{"formula": "alpha-quartz SiO₂", "case": "C_Si, global-minimum configuration found for each charge state", "xc": "r²SCAN", "remark": "the supercell may bias an open shell's anisotropy; not checked against measurements", "lowest eigenvalue of the elastic dipole tensor in charge state +1, with the Fermi level at the VBM (positive for lattice expansion) [eV]": -6.6, "P_2 (principal elastic dipole components ordered P_1 ≤ P_2 ≤ P_3, positive = expansive), q = +1, E_F = E_VBM [eV]": -5.3, "most positive principal value of the elastic dipole tensor for charge state +1, Fermi level pinned at the VBM (positive for an expansive defect) [eV]": 2.6}
{"formula": "CuAl2", "sg": "I4/mcm", "case": "jump of one host Cu atom into a neighboring Cu vacancy, 4.24 Å jump with fractional vector -0.5, -0.5, 0", "xc": "GGA-PBEsol", "remark": "not checked against measurements; the jump passes through an intermediate minimum", "energy barrier E_b [eV]": 2.34}
{"formula": "SiCl4 adsorbed on Si(100)-(2×1), with one F on each dimer atom", "case": "coverage 0.85 per nm², intact", "xc": "RPA@PBEsol//r2SCAN+rVV10", "remark": "not checked against measurements", "ΔE_ads (negative means binding) [eV]": -0.19}
{"formula": "the product complex of the gas-phase ligand exchange CrO2Cl2 + Zn(C2H5)2 → CrO2(C2H5)Cl + Zn(C2H5)Cl", "case": "singlet", "xc": "ωB97X-D3(BJ)", "r(Zn–Cl) for the bond made in the reaction [Å]": 2.14, "Mayer bond order of the Zn–Cl bond formed in the reaction": 0.94}
{"formula": "atomic H on the Al/Sc-terminated Al3Sc(111) surface", "case": "1.1 H atoms/nm², most stable site", "xc": "rev-vdW-DF2", "remark": "this method missed its lab check on pure metals", "ΔE_H = E(H*) − E(*) − ½ E(H₂, gas) [eV]": -0.46}
{"formula": "adsorbed HCOOH on 4H-SiC(0001):H with every surface Si site bearing one H", "case": "intact molecule, surface coverage 1.02 nm^-2", "xc": "r2SCAN+rVV10", "remark": "not checked against measurements", "ΔE_ads (negative means binding) [eV]": -0.18}
{"formula": "fluorinated α-Al₂O₃(0001) with 10.2 F/nm²", "case": "reaction Al* + 3 F* + 2 SiH4(g) → Al vacancy + AlH2F(g) + 2 SiH3F(g) at a top Al atom (originally bonded to 3 F and 3 O), rebuilt surface structure, A_cell = 1.37 nm²", "xc": "RPBE//r2SCAN+rVV10", "remark": "r2SCAN+rVV10 missed its lab check on which materials etch; the starting site has a lower form; the surface has many rebuilt forms, and lower ones may exist", "net reaction energy per atom removed [eV]": 3.99}
{"formula": "InGaZnO₄ with an amorphous structure", "case": "Zn atom (bonded to 4 O at 1.87 to 2.03 Å), sample 8, generated by quenching, no defect introduced", "xc": "r2SCAN with semicore states", "remark": "such values missed their lab check; a learned potential made the glass", "zinc-67 quadrupolar coupling C_Q [MHz]": 26.5}
{"formula": "otherwise unpassivated GaN(101̄0) surface", "case": "reaction H* + H* → H2(g) (recombinative desorption) at two bonded surface atoms (Ga-H and N-H), surface cell area 1.32 nm²", "xc": "r2SCAN+rVV10", "remark": "not checked against measurements", "E_rxn to fully separated products [eV]": 1.94, "reaction energy, final state = products on the surface before desorption [eV]": 1.77, "E_des (product) [eV]": 0.17}
{"formula": "aqueous cleavage of the Si-O bond of Si(OH)2-O in the ring Si(OH)2O(Si(OH)2O)2 (a cluster model of strained SiO2) by HF with H3O⁺", "case": "explicit solvation by 3 extra waters, 1 molar etchant in preassociated form, associative channel", "xc": "PBE0-D3(BJ)/SMD//B3LYP-D4", "remark": "this method missed its lab check", "Gibbs free energy of association of the separated reactants into the reactant complex at 25 °C [kJ/mol]": 11.2, "ΔG at 25 °C from the separated reactants to the first transition state (Si–F bond formation with hydrogen transfer) [kJ/mol]": 49.9, "relative Gibbs energy of intermediate 1 (adduct, 25 °C, separated reactants = 0) [kJ/mol]": 33.5, "Gibbs free energy change from the separated reactants to the second intermediate, an adduct, at 25 °C [kJ/mol]": 39.5, "TS3 free energy vs. free reactants (Si-O bond rupture, 25 °C) [kJ/mol]": 41.5, "relative Gibbs energy of the post-reaction complex (25 °C, separated reactants as zero) [kJ/mol]": -4.5}
{"formula": "isolated neutral N–Cs atom pair", "case": "lowest-energy state found, with respect to the isolated atoms", "xc": "scalar-relativistic r2SCAN", "remark": "not checked against measurements", "interatomic potential at 0.2 Å [eV]": 7102.3, "interatomic potential at 0.25 Å [eV]": 4383.0, "interatomic potential at 0.3 Å [eV]": 2891.6, "interatomic potential at 0.35 Å [eV]": 2015.1, "interatomic potential at 0.4 Å [eV]": 1453.1, "interatomic potential at 0.45 Å [eV]": 1063.5}
{"formula": "uncovered (111) face of rhodium", "case": "Cl atom (bonded to Si, and to Rh of the surface) of intact adsorbed SiMe3Cl, surface coverage 1.01 nm⁻²", "xc": "r2SCAN on r2SCAN+rVV10 geometries", "remark": "at best metastable, as a reacted form is lower", "atoms-in-molecules (AIM) charge on Cl in the ground state [e]": -0.71, "QTAIM charge of Cl in the presence of the core hole, including the hole's charge [e]": -0.11, "Bader electrons gained by the adsorbate upon core-hole creation (overestimates the charge transfer)": 0.37}
{"formula": "the reaction Ni(iPr-amd)2(g) + SiH3N(CH3)2(g) → NiSi(s) + 2 CH3CH(CH3)NCHCH3(g) + 2/3 CH2CCH2(g) + CH3NCH2(g) + 2 CH3CN(g) + 11/3 H2(g)", "case": "iPr-amd: N,N'-diisopropylacetamidinate", "xc": "RPBE//rev-vdW-DF2", "remark": "this method missed its lab check, putting depositions too far uphill", "ΔE_elec of reaction [eV]": 2.39, "reaction Gibbs energy at 200 °C with all gaseous species at partial pressures of 1 bar [eV]": -3.91, "reaction Gibbs energy at 300 °C with all gaseous species at partial pressures of 1 bar [eV]": -5.01, "reaction Gibbs energy at 400 °C with all gaseous species at partial pressures of 1 bar [eV]": -6.12}
{"formula": "gas-phase electron-impact dissociative ionization e + Cu(O₂CH)₂ → Cu(O₂CH)⁺ + O₂CH + 2e", "xc": "PBE0-D3(BJ)//ωB97X-D3(BJ)", "remark": "not checked against measurements", "thermodynamic threshold (T = 0 K) [eV]": 12.35}
{"formula": "amorphous In-Ga-Zn-O (In:Ga:Zn = 5:1:6)", "case": "In atom (with a share of the trapped electrons; neighbours O at 2.20, 2.21, 2.22, 2.30 and 2.45 Å; nearest metal Ga at 2.71 Å; 1.98 Å from the defect) at an O vacancy (charge 0; the missing O was bonded to 1 In, 1 Ga and 2 Zn; nearest metals Ga at 1.5 Å, In at 2.0 Å, Zn at 2.1 Å, Zn at 2.8 Å and Zn at 2.9 Å)", "xc": "LAK on r2SCAN geometries", "remark": "such values missed their lab check, which had only other elements; a learned potential made the glass", "indium-115 quadrupolar coupling C_Q [MHz]": -269, "EFG asymmetry parameter η": 0.40}
{"formula": "tetragonal (P42/nmc) ZrO₂:Al,F with Al at a cation-site fraction of 6.25% and F at an anion-site fraction of 3.12%", "case": "zero stress, one Zr₃₀Al₂O₆₂F₂ special quasirandom structure (SQS)", "xc": "r2SCAN+rVV10", "effective coordination number of F": 1.8, "average bond length of F [Å]": 2.061}